## cubic antiperovskite PbSr3O
PBEsol results
density ρ: 6.031 g/cm3
average nearest-neighbor distance: 2.769 angstrom
lattice parameter a: 5.115 angstrom
⟨d⟩ from the Sr site to its 2 NNs: 2.558 angstrom
measured: a = 5.15 Å (antiperovskite)

## tetragonal In2BAlSb4 in P-4m2
PBE results
density ρ: 5.246 g/cm3
average nearest-neighbor distance: 2.634 angstrom
lattice parameter a: 4.333 angstrom
c-axis lattice parameter: 12.72 angstrom
⟨d⟩ from the B site to its 4 NNs: 2.474 angstrom

## orthorhombic ordered Cd0.8Hg0.2Te in Imm2
PBEsol results
density ρ: 6.249 g/cm3
average nearest-neighbor distance: 2.810 angstrom
lattice parameter a: 4.602 angstrom
b lattice parameter: 22.96 angstrom
c-axis lattice parameter: 6.480 angstrom
⟨d⟩ from the Te site to its 4 NNs: 2.812 angstrom

## orthorhombic TiTaHf2N4 in Cmmm
PBEsol results
density ρ: 12.41 g/cm3
average nearest-neighbor distance: 2.196 angstrom
lattice parameter a: 6.253 angstrom
b lattice parameter: 8.821 angstrom
c-axis lattice parameter: 3.114 angstrom
⟨d⟩ from the Ta site to its 6 NNs: 2.224 angstrom

## monoclinic ordered Ge0.75Sn0.25O2 in C2/m
PBEsol results
density ρ: 6.374 g/cm3
average nearest-neighbor distance: 1.907 angstrom
lattice parameter a: 8.975 angstrom
b lattice parameter: 5.957 angstrom
c-axis lattice parameter: 4.528 angstrom
lattice angle β of the conventional cell: 90.80 °

## zinc-blende Si0.5Ge0.5 in F-43m
r2SCAN results
density ρ: 3.926 g/cm3
average nearest-neighbor distance: 2.401 angstrom
lattice parameter a: 5.544 angstrom
⟨d⟩ from the Ge site to its 4 NNs: 2.401 angstrom

## Ca2TiNbO6 in P4/mmm
PBE results
density ρ: 4.240 g/cm3
average nearest-neighbor distance: 2.110 angstrom
lattice parameter a: 3.958 angstrom
c-axis lattice parameter: 7.921 angstrom
⟨d⟩ from the Ca site to its 12 NNs: 2.804 angstrom

## Hg2Sb2Te5 in P3m1, P3m1 order with 43% unlike pairs
PBEsol results
density ρ: 8.087 g/cm3
average nearest-neighbor distance: 2.994 angstrom

## cubic Ni6FePt in Fm-3m, +0.75% (001) biaxial strain
PBEsol results
density ρ: 11.13 g/cm3
average nearest-neighbor distance: 2.508 angstrom
minimum distance from Ni to its nearest neighbors: 2.508 angstrom
d_max from Ni to its first coordination shell: 2.529 angstrom
relative change in the (001) interplanar spacing: -0.892 %

## trigonal CrSbS3 in P3m1
rev-vdW-DF2 results
density ρ: 3.979 g/cm3
average nearest-neighbor distance: 2.414 angstrom
lattice parameter a: 3.782 angstrom
c-axis lattice parameter: 9.095 angstrom
⟨d⟩ from the Cr site to its 4 NNs: 2.289 angstrom

## tetragonal Ti4LaPb2LiO12 in I4/mmm
LDA results
density ρ: 6.826 g/cm3
average nearest-neighbor distance: 2.078 angstrom
lattice parameter a: 5.453 angstrom
c-axis lattice parameter: 15.44 angstrom
⟨d⟩ from the Pb site to its 12 NNs: 2.759 angstrom

## monoclinic Ag5LaBa2Se6 in C2/m
PBEsol results
density ρ: 6.691 g/cm3
average nearest-neighbor distance: 2.718 angstrom
lattice parameter a: 14.21 angstrom
b lattice parameter: 4.399 angstrom
c-axis lattice parameter: 11.34 angstrom
lattice angle β of the conventional cell: 92.34 °

## orthorhombic InLiS2 in Pmmm
PBEsol results
density ρ: 3.200 g/cm3
average nearest-neighbor distance: 2.526 angstrom
lattice parameter a: 3.628 angstrom
b lattice parameter: 3.888 angstrom
c-axis lattice parameter: 6.839 angstrom
⟨d⟩ from the In site to its 4 NNs: 2.510 angstrom
measured: InLiS2 (Pna21): density 3.44 g/cm³ (single crystal, annealed, rose-coloured)

## trigonal ordered Zr0.75Ti0.25SSe in P3m1
PBE+D3(BJ) results
density ρ: 4.771 g/cm3
average nearest-neighbor distance: 2.564 angstrom
lattice parameter a: 3.633 angstrom
c-axis lattice parameter: 23.32 angstrom
⟨d⟩ from the Zr site to its 6 NNs: 2.610 angstrom

## tetragonal ordered ZnS0.5Se0.5 in P-4m2
PBE results
density ρ: 4.607 g/cm3
average nearest-neighbor distance: 2.398 angstrom

## tetragonal AlZrC2 in P4/mmm
PBEsol results
density ρ: 5.135 g/cm3
average nearest-neighbor distance: 2.214 angstrom
lattice parameter a: 3.223 angstrom
c-axis lattice parameter: 4.428 angstrom
⟨d⟩ from the Zr site to its 6 NNs: 2.257 angstrom

## rhombohedral ZnIn2O4 in R3m
PBE results
density ρ: 6.250 g/cm3
average nearest-neighbor distance: 2.086 angstrom
lattice parameter a: 3.520 angstrom
c-axis lattice parameter: 26.66 angstrom
average first-shell bond length around the In site: 2.194 angstrom

## tetragonal ZnGeAl in P4mm
PBEsol results
density ρ: 5.243 g/cm3
average nearest-neighbor distance: 2.646 angstrom
lattice parameter a: 2.857 angstrom
c-axis lattice parameter: 6.402 angstrom
⟨d⟩ from the Ge site to its 9 NNs: 2.814 angstrom

## tetragonal Cd2SiO4 in I-42d
PBE results
density ρ: 5.233 g/cm3
average nearest-neighbor distance: 1.821 angstrom
lattice parameter a: 7.662 angstrom
c-axis lattice parameter: 6.853 angstrom
⟨d⟩ from the Cd site to its 4 NNs: 2.231 angstrom

## orthorhombic VCdO3 in Cmmm
r2SCAN results
density ρ: 4.337 g/cm3
average nearest-neighbor distance: 1.893 angstrom
lattice parameter a: 5.249 angstrom
b lattice parameter: 10.21 angstrom
minimum pair distance r_min around Cd sites: 1.958 angstrom

## L12 Au3Ag in Pm-3m, +1.5% (001) biaxial strain
PBEsol results
density ρ: 17.09 g/cm3
average nearest-neighbor distance: 2.868 angstrom
minimum distance from Au to its nearest neighbors: 2.868 angstrom
d_max from Au to its first coordination shell: 2.921 angstrom
relative change in the (001) interplanar spacing: -2.226 %

## monoclinic CdN4 in C2/m
PBEsol results
density ρ: 5.164 g/cm3
average nearest-neighbor distance: 1.527 angstrom
lattice parameter a: 6.446 angstrom
b lattice parameter: 3.876 angstrom
c-axis lattice parameter: 4.424 angstrom
lattice angle β of the conventional cell: 101.5 °

## trigonal Sc2Y2La2O9 in P3m1
r2SCAN results
density ρ: 5.588 g/cm3
average nearest-neighbor distance: 2.237 angstrom
lattice parameter a: 3.681 angstrom
c-axis lattice parameter: 17.46 angstrom
⟨d⟩ from the Sc site to its 4 NNs: 2.130 angstrom

## orthorhombic Sn2GeC in I2_12_12_1
PBEsol results
density ρ: 6.383 g/cm3
average nearest-neighbor distance: 2.247 angstrom
lattice parameter a: 5.556 angstrom
b lattice parameter: 5.709 angstrom
c-axis lattice parameter: 10.57 angstrom
⟨d⟩ from the C site to its 4 NNs: 2.137 angstrom